Calculated properties

- c-Si (Fd-3m) at a substitutional Ga doping level of 3.9×10²⁰ cm⁻³ (atomic fraction 0.781%), neutral dopants on a regular lattice, r2SCAN cell of the dopant-free crystal, SOC off: r2SCAN (remark: the same calculation in HSE06 missed its lab check) optical effective mass of the undoped host at the same hole concentration in the rigid-band approximation 0.343 m₀, unscreened plasmon energy of the undoped host at matched hole density in the rigid-band approximation (RBA) 1.25 eV
- c-Si (Fd-3m) at a substitutional Sb doping level of 9.2×10²⁰ cm⁻³ (atomic fraction 1.85%), neutral dopants on a regular lattice, r2SCAN cell of the dopant-free crystal, SOC off: LAK on r²SCAN geometries (remark: the same calculation in HSE06 missed its lab check) rigid-band conductivity effective mass of the pure host at the same free-electron density 0.380 m₀, unscreened plasma frequency ħω_p (rigid-band model of the undoped host, same electron density) 1.83 eV
- B-doped 4H-SiC (P6₃mc, 1.3×10²¹ cm⁻³, 2.78% of Si sites substituted), neutral impurity under periodic boundary conditions, hexagonal-layer site surrounded by 4 C, site-symmetry group 3m, cell held at the undoped r2SCAN lattice, without spin-orbit coupling: TASK on r²SCAN geometries (remark: the same calculation in HSE06 missed its lab check; another form is close in energy, and other methods may prefer it) optical effective mass of the undoped host at the same hole concentration in the rigid-band approximation 1.01 m₀, unscreened plasmon energy of the undoped host at matched hole density in the rigid-band approximation (RBA) 1.35 eV
- indium-doped Si₃Ge (P-4m2) with [In_Si] = 1.5×10²¹ cm⁻³ (4.17% of that sublattice), ordered alloy, periodic array of neutral dopants, site beside 2 Si and 2 Ge, at the undoped r2SCAN lattice, site symmetry mm2, no spin-orbit coupling: r2SCAN (remark: the same calculation in HSE06 missed its lab check; another form is close in energy, and other methods may prefer it) optical effective mass of the undoped host at the same hole concentration in the rigid-band approximation 0.373 m₀, unscreened plasmon energy of the undoped host at matched hole density in the rigid-band approximation (RBA) 2.36 eV
- c-Si (Fd-3m) at a substitutional As doping level of 3.9×10²⁰ cm⁻³ (atomic fraction 0.781%), neutral dopants on a regular lattice, r2SCAN cell of the dopant-free crystal, SOC off: LAK on r²SCAN geometries (remark: the same calculation in HSE06 missed its lab check) rigid-band conductivity effective mass of the pure host at the same free-electron density 0.341 m₀, unscreened plasma frequency ħω_p (rigid-band model of the undoped host, same electron density) 1.25 eV
- 2H-WSe₂ (P63/mmc) substitutionally doped with tantalum to 3.2×10²⁰ cm⁻³ (2% of the tungsten sites), ordered uncharged dopants in a bulk layered crystal, r2SCAN+rVV10-optimized lattice of the undoped material, spin-orbit effects ignored: LAK on r²SCAN+rVV10 geometries (remark: the same calculation in HSE06 missed its lab check) optical effective mass of the undoped host at the same hole concentration in the rigid-band approximation 0.827 m₀, unscreened plasmon energy of the undoped host at matched hole density in the rigid-band approximation (RBA) 0.733 eV
- F-43m phase of SiGe with Bi-for-Ge substitution at 6.25% of the Ge positions (doping level 1.5×10²¹ cm⁻³), chemically ordered alloy, periodic neutral impurities, r2SCAN lattice of the undoped host, spin-orbit coupling neglected: TASK on r²SCAN geometries (remark: the same calculation in HSE06 missed its lab check) rigid-band conductivity effective mass of the pure host at the same free-electron density 0.383 m₀, unscreened plasma frequency ħω_p (rigid-band model of the undoped host, same electron density) 2.30 eV
- Si3Ge (P-4m2) with As on 2.08% of the Si sites (7.5×10²⁰ cm⁻³), ordered alloy, periodic array of neutral dopants, site beside 2 Si and 2 Ge, at the undoped r2SCAN lattice, site symmetry mm2, no spin-orbit coupling: HSE06 on r²SCAN geometries (remark: this method missed its lab check; another form is close in energy, and other methods may prefer it; the sampled k-points may miss some valleys) conductivity effective mass of the undoped host with an equal electron concentration in jellium 0.428 m₀, unscreened ħω_p (undoped host, same electron count, jellium background) 1.56 eV
- 2H-MoS2 (P63/mmc) with V on 4.17% of the Mo sites (7.7×10²⁰ cm⁻³), bulk layered crystal, periodic array of neutral dopants, at the undoped r2SCAN+rVV10 lattice, no spin-orbit coupling: LAK on r²SCAN+rVV10 geometries (remark: the same calculation in HSE06 missed its lab check) optical effective mass of the undoped host at the same hole concentration in the rigid-band approximation 0.853 m₀, unscreened plasmon energy of the undoped host at matched hole density in the rigid-band approximation (RBA) 1.11 eV
- Si3Ge (P-4m2) with P on 1.56% of the Ge sites (1.9×10²⁰ cm⁻³), ordered alloy, periodic array of neutral dopants, at the undoped r2SCAN lattice, no spin-orbit coupling: LAK on r²SCAN geometries (remark: the same calculation in HSE06 missed its lab check) rigid-band conductivity effective mass of the pure host at the same free-electron density 0.443 m₀, unscreened plasma frequency ħω_p (rigid-band model of the undoped host, same electron density) 0.766 eV
- 2H-MoTe₂ (P63/mmc) substitutionally doped with tantalum to 4.1×10²⁰ cm⁻³ (3.12% of the molybdenum sites), ordered uncharged dopants in a bulk layered crystal, r2SCAN+rVV10-optimized lattice of the undoped material, spin-orbit effects ignored: LAK on r²SCAN+rVV10 geometries (remark: the same calculation in HSE06 missed its lab check) optical effective mass of the undoped host at the same hole concentration in the rigid-band approximation 1.14 m₀, unscreened plasmon energy of the undoped host at matched hole density in the rigid-band approximation (RBA) 0.700 eV
- Si (Fd-3m) with Ga on 1.56% of the Si sites (7.7×10²⁰ cm⁻³), periodic array of neutral dopants, at the undoped r2SCAN lattice, no spin-orbit coupling: HSE06 on r²SCAN geometries (remark: this method missed its lab check) optical effective mass of the undoped host at the same hole concentration in the rigid-band approximation 0.370 m₀, unscreened plasmon energy of the undoped host at matched hole density in the rigid-band approximation (RBA) 1.70 eV
- 4H-SiC (P63mc) with Al on 1.56% of the Si sites (7.6×10²⁰ cm⁻³), periodic array of neutral dopants, site beside 4 C (hexagonal), at the undoped r2SCAN lattice, site symmetry 3m, no spin-orbit coupling: TASK on r²SCAN geometries (remark: the same calculation in HSE06 missed its lab check; another form is close in energy, and other methods may prefer it) optical effective mass of the undoped host at the same hole concentration in the rigid-band approximation 1.05 m₀, unscreened plasmon energy of the undoped host at matched hole density in the rigid-band approximation (RBA) 0.999 eV
- c-Si (Fd-3m) at a substitutional Ga doping level of 9.2×10²⁰ cm⁻³ (atomic fraction 1.85%), neutral dopants on a regular lattice, r2SCAN cell of the dopant-free crystal, SOC off: TASK on r²SCAN geometries (remark: the same calculation in HSE06 missed its lab check) optical effective mass of the undoped host at the same hole concentration in the rigid-band approximation 0.338 m₀, unscreened plasmon energy of the undoped host at matched hole density in the rigid-band approximation (RBA) 1.93 eV
- SiGe (space group F-43m) doped with 8.7×10²⁰ cm⁻³ Sb occupying 3.7% of the Si sublattice, chemically ordered alloy, periodic neutral impurities, r2SCAN lattice of the undoped host, spin-orbit coupling neglected: r2SCAN (remark: the same calculation in HSE06 missed its lab check) rigid-band conductivity effective mass of the pure host at the same free-electron density 0.377 m₀, unscreened plasma frequency ħω_p (rigid-band model of the undoped host, same electron density) 1.78 eV
- 3C-SiC:Sb (F-43m, 1.56% of Si sites, [Sb] = 7.6×10²⁰ cm⁻³), neutral dopants on a regular lattice, r2SCAN cell of the dopant-free crystal, SOC off: TASK on r²SCAN geometries (remark: the same calculation in HSE06 missed its lab check) rigid-band conductivity effective mass of the pure host at the same free-electron density 0.322 m₀, unscreened plasma frequency ħω_p (rigid-band model of the undoped host, same electron density) 1.80 eV
- SiGe (F-43m) with Bi on 0.926% of the Si sites (2.2×10²⁰ cm⁻³), ordered alloy, periodic array of neutral dopants, at the undoped r2SCAN lattice, no spin-orbit coupling: r2SCAN (remark: the same calculation in HSE06 missed its lab check) rigid-band conductivity effective mass of the pure host at the same free-electron density 0.315 m₀, unscreened plasma frequency ħω_p (rigid-band model of the undoped host, same electron density) 0.974 eV
- Si (Fd-3m) with Tl on 3.12% of the Si sites (1.5×10²¹ cm⁻³), periodic array of neutral dopants, at the undoped r2SCAN lattice, no spin-orbit coupling: HSE06 on r²SCAN geometries (remark: this method missed its lab check) optical effective mass of the undoped host at the same hole concentration in the rigid-band approximation 0.394 m₀, unscreened plasmon energy of the undoped host at matched hole density in the rigid-band approximation (RBA) 2.33 eV
- SiGe (space group F-43m) doped with 7.3×10²⁰ cm⁻³ P occupying 3.12% of the Ge sublattice, chemically ordered alloy, periodic neutral impurities, r2SCAN lattice of the undoped host, spin-orbit coupling neglected: r2SCAN (remark: the same calculation in HSE06 missed its lab check) rigid-band conductivity effective mass of the pure host at the same free-electron density 0.370 m₀, unscreened plasma frequency ħω_p (rigid-band model of the undoped host, same electron density) 1.65 eV
- cubic diamond (Fd-3m) with 1.56% substitution of C by B (dopant density 2.8×10²¹ cm⁻³), neutral dopants on a regular lattice, r2SCAN cell of the dopant-free crystal, SOC off: r2SCAN (remark: the same calculation in HSE06 missed its lab check) optical effective mass of the undoped host at the same hole concentration in the rigid-band approximation 0.518 m₀, unscreened plasmon energy of the undoped host at matched hole density in the rigid-band approximation (RBA) 2.72 eV
- Si3Ge (P-4m2) with P on 6.25% of the Ge sites (7.5×10²⁰ cm⁻³), ordered alloy, periodic array of neutral dopants, at the undoped r2SCAN lattice, no spin-orbit coupling: HSE06 on r²SCAN geometries (remark: this method missed its lab check) rigid-band conductivity effective mass of the pure host at the same free-electron density 0.433 m₀, unscreened plasma frequency ħω_p (rigid-band model of the undoped host, same electron density) 1.55 eV
- 3C-SiC:Te (F-43m, 0.926% of C sites, [Te] = 4.5×10²⁰ cm⁻³), neutral dopants on a regular lattice, r2SCAN cell of the dopant-free crystal, SOC off: LAK on r²SCAN geometries (remark: the same calculation in HSE06 missed its lab check) rigid-band conductivity effective mass of the pure host at the same free-electron density 0.358 m₀, unscreened plasma frequency ħω_p (rigid-band model of the undoped host, same electron density) 1.86 eV
- F-43m phase of SiGe with P-for-Si substitution at 6.25% of the Si positions (doping level 1.5×10²¹ cm⁻³), chemically ordered alloy, periodic neutral impurities, r2SCAN lattice of the undoped host, spin-orbit coupling neglected: LAK on r²SCAN geometries (remark: the same calculation in HSE06 missed its lab check; the sampled k-points may miss some valleys) conductivity effective mass of the undoped host with an equal electron concentration in jellium 0.406 m₀, unscreened ħω_p (undoped host, same electron count, jellium background) 2.23 eV
- P-4m2 Si₃Ge with 7.5×10²⁰ Sb atoms/cm³ occupying 6.25% of the Ge positions, chemically ordered alloy, periodic neutral impurities, r2SCAN lattice of the undoped host, spin-orbit coupling neglected: LAK on r²SCAN geometries (remark: the same calculation in HSE06 missed its lab check) rigid-band conductivity effective mass of the pure host at the same free-electron density 0.456 m₀, unscreened plasma frequency ħω_p (rigid-band model of the undoped host, same electron density) 1.51 eV
- SiGe (space group F-43m) doped with 8.7×10²⁰ cm⁻³ Al occupying 3.7% of the Si sublattice, chemically ordered alloy, periodic neutral impurities, r2SCAN lattice of the undoped host, spin-orbit coupling neglected: r2SCAN (remark: the same calculation in HSE06 missed its lab check) optical effective mass of the undoped host at the same hole concentration in the rigid-band approximation 0.325 m₀, unscreened plasmon energy of the undoped host at matched hole density in the rigid-band approximation (RBA) 1.92 eV
- B-doped 4H-SiC (P6₃mc, 1.0×10²¹ cm⁻³, 2.08% of Si sites substituted), neutral impurity under periodic boundary conditions, hexagonal-layer site surrounded by 4 C, site-symmetry group 3m, cell held at the undoped r2SCAN lattice, without spin-orbit coupling: TASK on r²SCAN geometries (remark: the same calculation in HSE06 missed its lab check; another form is close in energy, and other methods may prefer it) optical effective mass of the undoped host at the same hole concentration in the rigid-band approximation 1.02 m₀, unscreened plasmon energy of the undoped host at matched hole density in the rigid-band approximation (RBA) 1.17 eV
- 3C polytype of SiC (F-43m) with phosphorus substituting for 6.25% of the carbon at a dopant density of 3.0×10²¹ cm⁻³, neutral dopants on a regular lattice, r2SCAN cell of the dopant-free crystal, SOC off: TASK on r²SCAN geometries (remark: the same calculation in HSE06 missed its lab check) rigid-band conductivity effective mass of the pure host at the same free-electron density 0.385 m₀, unscreened plasma frequency ħω_p (rigid-band model of the undoped host, same electron density) 3.29 eV
- SiGe (F-43m) with Bi on 0.926% of the Ge sites (2.2×10²⁰ cm⁻³), ordered alloy, periodic array of neutral dopants, at the undoped r2SCAN lattice, no spin-orbit coupling: r2SCAN (remark: the same calculation in HSE06 missed its lab check) rigid-band conductivity effective mass of the pure host at the same free-electron density 0.315 m₀, unscreened plasma frequency ħω_p (rigid-band model of the undoped host, same electron density) 0.974 eV
- 3C polytype of SiC (F-43m) with phosphorus substituting for 3.12% of the carbon at a dopant density of 1.5×10²¹ cm⁻³, neutral dopants on a regular lattice, r2SCAN cell of the dopant-free crystal, SOC off: r2SCAN (remark: the same calculation in HSE06 missed its lab check) rigid-band conductivity effective mass of the pure host at the same free-electron density 0.372 m₀, unscreened plasma frequency ħω_p (rigid-band model of the undoped host, same electron density) 2.37 eV
- 2H-MoS2 (P63/mmc) with Re on 12.5% of the Mo sites (2.3×10²¹ cm⁻³), bulk layered crystal, periodic array of neutral dopants, at the undoped r2SCAN+rVV10 lattice, no spin-orbit coupling: LAK on r²SCAN+rVV10 geometries (remark: the same calculation in HSE06 missed its lab check) rigid-band conductivity effective mass of the pure host at the same free-electron density 0.841 m₀, unscreened plasma frequency ħω_p (rigid-band model of the undoped host, same electron density) 1.94 eV
- SiGe (space group F-43m) doped with 7.3×10²⁰ cm⁻³ Ga occupying 3.12% of the Ge sublattice, chemically ordered alloy, periodic neutral impurities, r2SCAN lattice of the undoped host, spin-orbit coupling neglected: TASK on r²SCAN geometries (remark: the same calculation in HSE06 missed its lab check) optical effective mass of the undoped host at the same hole concentration in the rigid-band approximation 0.293 m₀, unscreened plasmon energy of the undoped host at matched hole density in the rigid-band approximation (RBA) 1.86 eV
- 2H-MoS₂ (P63/mmc) substitutionally doped with niobium to 7.7×10²⁰ cm⁻³ (4.17% of the molybdenum sites), ordered uncharged dopants in a bulk layered crystal, r2SCAN+rVV10-optimized lattice of the undoped material, spin-orbit effects ignored: TASK on r²SCAN+rVV10 geometries (remark: the same calculation in HSE06 missed its lab check) optical effective mass m*_opt of the dopant-free host with as many holes and a uniform neutralizing background 0.824 m₀, unscreened plasma frequency ħω_p (undoped host, same hole density, compensating jellium) 1.13 eV